rhombohedral MgNi4O8 (space group R-3m, no. 166), gap: HSE06, wavelength: 232, period: 120, width: 36, height: 180 by Meep, on r²SCAN+U with the gap of HSE06 -> extinction ratio of the wire-grid polarizer at 232 nm 23.0 dB, wire grid polariser transmission at 232 nm 29 %